Computed values

1. Li4CaP2 (#166): r2SCANh theoretical E_g (direct) 2.978 eV